Formula & Space group & Theory & Result \\
\hline
Se3Ti & P21/m, no. 11 & r2SCAN+rVV10, averaged at 300 K & average hole effective mass 0.72 m₀ \\
cubic double perovskite Ba2NbO6Y & - & r2SCAN, averaged at 300 K & average hole effective mass 2.19 m₀ \\
NiCr2Se2S2 & C2/m & r2SCAN, averaged at 300 K & average hole effective mass 0.70 m₀ \\
defect chalcopyrite HgIn2Se4 & - & r2SCAN+rVV10, averaged at 300 K & average hole effective mass 0.65 m₀ \\
CsCu2I3 & Cmcm, no. 63 & a calculation of effective masses (r2SCAN on HSE06's structure, without spin-orbit coupling) & average hole effective mass 7.96 m₀; electron density-of-states effective mass 0.29 m₀; m*e along the lightest axis 0.29 m₀; heaviest principal electron mass 0.32 m₀; energy separation to the next conduction band at the CBM 0.67 eV; hole density-of-states effective mass 5.49 m₀ \\
AsO2S4Sb3 & P-1, no. 2 & r2SCAN+D4, averaged at 300 K & average hole effective mass 1.30 m₀ \\
AsNOTh2 & P3m1, no. 156 & a calculation of effective masses (r2SCAN on HSE06's structure, without spin-orbit coupling) & average hole effective mass 1.00 m₀; electron density-of-states effective mass 0.85 m₀; m*e along the lightest axis 0.91 m₀; heaviest principal electron mass 0.92 m₀; energy separation to the next conduction band at the CBM 1.68 eV; hole density-of-states effective mass 2.26 m₀ \\
BiBr6Cs2In & I4/m, no. 87 & r2SCAN+rVV10, averaged at 300 K & average hole effective mass 0.13 m₀ \\
ZnZrS2Cl2 & P-3m1 & r2SCAN+D4, averaged at 300 K & average hole effective mass 0.51 m₀ \\
I6Li2Sn & P-31m, no. 162 & r2SCAN+rVV10, averaged at 300 K & average hole effective mass 1.44 m₀ \\
AuCs2I6Sc & Fm-3m, no. 225 & r2SCAN+rVV10, averaged at 300 K & average hole effective mass 0.60 m₀ \\
O5ReTl3 & I4mm, no. 107 & r2SCAN, averaged at 300 K & average hole effective mass 1.37 m₀ \\
CuAu3S2 & R-3m & r2SCAN+rVV10, averaged at 300 K & average hole effective mass 1.66 m₀ \\
Hf2SeS5 & Pm & a calculation of effective masses (r2SCAN on HSE06+D3's structure, without spin-orbit coupling) & average hole effective mass 1.10 m₀; electron density-of-states effective mass 2.45 m₀; m*e along the lightest axis 0.07 m₀; energy separation to the next conduction band at the CBM 0.69 eV; hole density-of-states effective mass 2.50 m₀; mh* along the lightest direction 0.45 m₀ \\
CaN2Sn & P63/mmc, no. 194 & r2SCAN, averaged at 300 K & average hole effective mass 0.81 m₀ \\
Cl3CsCu2 & Cmcm, no. 63 & r2SCAN+rVV10, averaged at 300 K & average hole effective mass 5.92 m₀ \\
ClKSeSn & Pmn21, no. 31 & r2SCAN+rVV10, averaged at 300 K & average hole effective mass 0.27 m₀ \\
InS & Pnnm, no. 58 & r2SCAN, averaged at 300 K & average hole effective mass 0.62 m₀ \\
O3SiZn ilmenite & - & a calculation of effective masses (r2SCAN on HSE06's structure, without spin-orbit coupling) & average hole effective mass 3.37 m₀; electron density-of-states effective mass 0.37 m₀; m*e along the lightest axis 0.32 m₀; heaviest principal electron mass 0.41 m₀; energy separation to the next conduction band at the CBM 3.27 eV; hole density-of-states effective mass 12.86 m₀ \\
CsInSe2 & I-42d, no. 122 & r2SCAN+rVV10, averaged at 300 K & average hole effective mass 0.92 m₀ \\
BrGeI & Pmmn, no. 59 & r2SCAN, averaged at 300 K & average hole effective mass 0.41 m₀ \\
AgCrTe2 & R3m & r2SCAN+rVV10, averaged at 300 K & average hole effective mass 0.52 m₀ \\
CGaMgN3 & P3m1, no. 156 & r2SCAN, averaged at 300 K & average hole effective mass 2.65 m₀ \\
CdLaNaO3 & Imm2, no. 44 & a calculation of effective masses (r2SCAN on HSE06's structure, without spin-orbit coupling) & average hole effective mass 2.05 m₀; electron density-of-states effective mass 0.38 m₀; m*e along the lightest axis 0.34 m₀; heaviest principal electron mass 0.42 m₀; energy separation to the next conduction band at the CBM 2.39 eV; hole density-of-states effective mass 7.90 m₀ \\